DFT results

SevenNet-0 (machine-learned potential) predicts that Zr$_2$NSe (#123) has a Voigt–Reuss–Hill shear modulus of 49.24 GPa, a modulus of elasticity (Hill average) of 135.9 GPa, a stiffness matrix element C11 of 243.6 GPa, a stiffness matrix element C12 of 175.7 GPa, a stiffness matrix element C13 of 134.6 GPa and a stiffness matrix element C33 of 332.1 GPa.

PET-OMat-S (machine-learned potential) predicts that In$_4$AlN$_4$As (#44) has a Voigt–Reuss–Hill shear modulus of 35.09 GPa, a modulus of elasticity (Hill average) of 94.72 GPa, a ν$_H$ of 0.349, a Vickers hardness (empirical model) of 5.299 GPa, an aggregate compressional wave velocity V$_P$ of 5.002 km s⁻¹ and a S-wave velocity of the polycrystalline material of 2.406 km s⁻¹.

MACE-MPA-0+D3(BJ) (machine-learned potential) predicts that Ti2N2O (Cmc21) has a Voigt–Reuss–Hill shear modulus of 23.39 GPa, a modulus of elasticity (Hill average) of 55.81 GPa, a ν$_H$ of 0.193, an aggregate compressional wave velocity V$_P$ of 4.602 km s⁻¹, a S-wave velocity of the polycrystalline material of 2.839 km s⁻¹ and a Debye temperature derived from elastic moduli of 370.1 K.

PET-OMat-S (machine-learned potential) gives CrTiNbN$_3$ (chromium titanium niobium nitride) (#156) a Voigt–Reuss–Hill shear modulus of 122.6 GPa, a modulus of elasticity (Hill average) of 315.2 GPa, a stiffness matrix element C11 of 428.8 GPa, a stiffness matrix element C12 of 160.7 GPa, a stiffness matrix element C13 of 172.6 GPa and a stiffness matrix element C33 of 346.5 GPa.

SevenNet-l3i5 (machine-learned potential) gives Ca$_3$TiCP$_2$ (#187) a Voigt–Reuss–Hill shear modulus of 16.38 GPa, a modulus of elasticity (Hill average) of 45.50 GPa, a stiffness matrix element C11 of 80.66 GPa, a stiffness matrix element C12 of 66.86 GPa, a stiffness matrix element C13 of 54.74 GPa and a stiffness matrix element C33 of 100.7 GPa.

PET-OMat-S+D3(BJ) (machine-learned potential) predicts that CuPt-ordered GaAlAs$_2$ has a Voigt–Reuss–Hill shear modulus of 39.91 GPa, a modulus of elasticity (Hill average) of 100.6 GPa, a ν$_H$ of 0.260, a Vickers hardness (empirical model) of 6.026 GPa, an aggregate compressional wave velocity V$_P$ of 5.243 km s⁻¹ and a S-wave velocity of the polycrystalline material of 2.986 km s⁻¹.

PET-OMat-S (machine-learned potential) gives the Cu-Rh-Al compound CuRhAl (#47) a Voigt–Reuss–Hill shear modulus of 49.29 GPa, a modulus of elasticity (Hill average) of 130.5 GPa, a ν$_H$ of 0.324, an aggregate compressional wave velocity V$_P$ of 5.356 km s⁻¹, a S-wave velocity of the polycrystalline material of 2.732 km s⁻¹ and a Debye temperature derived from elastic moduli of 360.1 K.

PET-OMat-S (machine-learned potential) predicts that Sr$_4$SiIBr$_3$ (#215) has a Voigt–Reuss–Hill shear modulus of 3.44 GPa, a modulus of elasticity (Hill average) of 9.77 GPa, a stiffness matrix element C11 of 30.98 GPa, a stiffness matrix element C12 of 15.33 GPa and a stiffness matrix element C44 of 1.84 GPa.

GGA-PBE predicts that Al$_2$BiAs (aluminum bismuth arsenide) (#115) has a Voigt–Reuss–Hill shear modulus of 29.02 GPa, a modulus of elasticity (Hill average) of 72.98 GPa, a stiffness matrix element C11 of 94.32 GPa, a stiffness matrix element C12 of 20.59 GPa, a stiffness matrix element C13 of 36.07 GPa and a stiffness matrix element C33 of 77.24 GPa.

MACE-MPA-0 (machine-learned potential) gives Mg$_8$Se$_2$Te$_3$S$_3$ (#6) a Voigt–Reuss–Hill shear modulus of 16.82 GPa, a modulus of elasticity (Hill average) of 44.94 GPa, a ν$_H$ of 0.336, an aggregate compressional wave velocity V$_P$ of 4.717 km s⁻¹, a S-wave velocity of the polycrystalline material of 2.345 km s⁻¹ and a Debye temperature derived from elastic moduli of 257.4 K.

MACE-MPA-0 (machine-learned potential) gives SrCaSn$_2$O$_6$ (strontium calcium tin oxide) (#225) a Voigt–Reuss–Hill shear modulus of 84.66 GPa, a modulus of elasticity (Hill average) of 212.8 GPa, a stiffness matrix element C11 of 282.5 GPa, a stiffness matrix element C12 of 77.24 GPa, a stiffness matrix element C44 of 74.41 GPa and a ν$_H$ of 0.257.

PET-MAD-S 1.6 (machine-learned potential) gives SiSn (#156) a Voigt–Reuss–Hill shear modulus of 30.81 GPa, a modulus of elasticity (Hill average) of 78.34 GPa, a stiffness matrix element C11 of 104.7 GPa, a stiffness matrix element C12 of 39.21 GPa, a stiffness matrix element C13 of 29.39 GPa and a stiffness matrix element C33 of 109.1 GPa.